Computed values

monoclinic NiCo₈Ag₂ (C2/m) was studied in PBEsol, where its total magnetic moment per atom equals 1.26 μB/atom.